DFT results

## Si4O5N2 on Si(001), Si dangling bond (backed by three Si, a model of the Pb1 centre) near the interface, 1.0 Å into the Si from interface 2, total charge 0, reaction: Si• + H2O → Si-OH + H
r2SCAN + harmonic transition-state theory results
remark: one path at one site in one model; the bonds that change differ from those named; the released atom ends up bonded, not free; only H's modes are counted; no tunnelling; not checked against measurements
factor by which the reverse reaction is faster with hydrogen than with deuterium at 125 °C: 2.2
factor by which the reverse reaction is faster with hydrogen than with deuterium at 400 °C: 1.7

## CH4 adsorbed on a bare anatase TiO2(101) slab, coverage 0.86 per nm², intact
r2SCAN+rVV10 results
net charge of the adsorbed species by Bader partitioning: 0.01 e
vacuum level shift ΔE_vac due to adsorption: -0.16 eV

## aqueous cleavage of the Si-O bond of Si(OH)3-OCH3 (a cluster model of deposited SiO2) by HF, 3 further explicit waters, etchant at 1 mol/L, associative path
LC-ωPBE-D3(BJ)/SMD//B3LYP-D4 results
remark: this method missed its lab check
largest free energy barrier at 25 °C measured from the reactants or any preceding minimum: 68.1 kJ/mol
log10 of the pseudo-first-order Eyring rate constant per bond in s⁻¹ at 25 °C and 1 mol/L etchant: 0.9

## gas-phase reaction Zr(tBu)(OMe)3 → ZrH(OMe)3 + Me2C=CH2
CCSD(T)//PBE0-D3(BJ) results
remark: not checked against measurements
molar enthalpy of reaction, Δ_rH_m, at 298 K: 94.3 kJ/mol

## Si(100)(2×1)-F, one F atop each dimer atom, etch step (*Si)2(*SiF)Si• + SF6(g) → (*Si)2(*SiF)SiF + SF5(g) (the dangling bond taking F from SF6), 1.18 nm² cell
HSE06-D3(BJ)//r2SCAN+rVV10 results
remark: this method missed its lab check on barriers; semilocal DFT tends to lower or remove radicals' barriers
activation energy from the adsorbed state: 0.70 eV
energy of the transition state relative to the isolated reactants: 0.45 eV
overall barrier including desorption (largest rise from any state to a later one): 0.70 eV

## InGaZnO4 (amorphous), O atom (bonded to 1 In, 1 Ga and 1 Zn; 2.43 Å from the defect) at an O vacancy (charge 0; the missing O was bonded to 2 In and 2 Zn; nearest metals In at 1.7 Å, Zn at 1.8 Å, In at 2.4 Å, Ga at 3.0 Å and Zn at 3.5 Å)
HSE06 on r2SCAN geometries results
remark: such values missed their lab check; a learned potential made the glass; includes a lasting rearrangement of the glass
C_Q(¹⁷O): 5.22 MHz

## methylated a-SiO2 representing SiOCH, with surface densities of 2.8 nm⁻² for Si-CH3 and 1.4 nm⁻² for OH, reaction O-H* + Ru(EtCp)2 → O-Ru(EtCp)* + EtCpH (Ru(EtCp)2 = bis(ethylcyclopentadienyl)ruthenium) at a full inhibitor layer of pivalic acid (bound by tBuCOOH + OH* → C5H9O2* + H2O; 0.7 per nm²), 1.45 nm² cell, gas at 10 Pa
transition-state theory on optB88-vdW//r2SCAN+rVV10 results
remark: not checked against measurements; one patch of a glass that a learned potential made; the slab may have a lower form; with estimated vibrations
activation energy for reaction out of the adsorbed state from the Arrhenius equation at 250 °C: 2.21 eV
log10 of the rate constant from the adsorbed state in s⁻¹ at 250 °C: -8.1
base-10 logarithm of the reverse rate coefficient in s⁻¹ at 250 °C: 7.2
Arrhenius desorption energy E_des of the gaseous product, T = 250 °C: 1.33 eV
log10(k_des/s⁻¹) of the gaseous product at 250 °C: 6.4
log10 of the reactive sticking coefficient at 250 °C: -18.7

## polar orthorhombic Hf0.5Zr0.5O2 (space group 29) with cation-site Gd at 6.25% and compensating O vacancies on 1.56% of the O sublattice, (001) film at -1% biaxial strain, one quasi-random Hf15Zr15Gd2O63 cell, uniform polarization reversal with the polar and spacer layers swapping roles
GGA-PBEsol results
remark: not checked against measurements
ferroelectric switching energy barrier: 48.4 meV per formula unit
end-point energy difference of the switching path (final minus initial) at fixed dopant arrangement: 22.1 meV per formula unit
Ps along c (ΔP/2): 51.6 μC/cm²